DFT results

Formula  System  Theory  Remark  Result
bilayer of α-In2Se3 (fourfold side down) midway between AbBcA BcCaB and AbBcA CaAbC stacking  site letters run upward through the stack, cations lowercase and anions uppercase  HSE06-D3(BJ) on r2SCAN+rVV10 geometries  not checked against measurements; a layer's own planes slip at some shifts, so it may keep its form only by symmetry  electrostatic potential of the top vacuum region relative to the bottom one -2771.4 mV
3R-stacked bilayer WS₂ (AbA BcB)  compressive normal stress of 8 GPa across the layers, letters run bottom to top, capital letters denote anions  rev-vdW-DF2  not checked against measurements  electrostatic potential of the top vacuum region relative to the bottom one -148.8 mV; interlayer shear mode frequency in the rigid-layer approximation 33.9 cm^-1; out-of-plane rigid-layer mode frequency 58.8 cm^-1; energy separation of the two uppermost valence bands at the K point 180 meV; difference in mean electrostatic potential at the atomic sites (upper layer minus lower) -147.2 mV
stack of α-In2Se3-type In2S3 (fourfold side down), α-In2Se3-type In2S3 (fourfold side down) and α-In2Se3-type In2S3 (fourfold side up) (bottom to top) in AbBcA BcCaB CbAaC stacking  site letters run upward through the stack, cations lowercase and anions uppercase  DFT (LDA)  not checked against measurements; rough, as the gap is nearly or fully closed  electrostatic potential of the top vacuum region relative to the bottom one -1079.0 mV; out-of-plane 2D polarization (positive upward) -9.554 pC/m
4-layer stack of BN in Ab Bc Cb Ac stacking  site letters run upward through the stack, cations lowercase and anions uppercase  HSE06-D3(BJ) on r2SCAN+rVV10 geometries  not checked against measurements  electrostatic potential of the top vacuum region relative to the bottom one 0.0 mV; out-of-plane 2D polarization (positive upward) 0.000 pC/m